Simulation summary

formula  symmetry  method  Ca 3d projected DOS at the Fermi level (states/eV per Ca atom)  Cu 3d projected DOS at the Fermi level (states/eV per Cu atom)  Ge 4s projected DOS at the Fermi level (states/eV per Ge atom)  Ge 4p projected DOS at the Fermi level (states/eV per Ge atom)
CuCa2Ge3  Fmmm  r²SCAN  0.16  0.039  0.004  0.15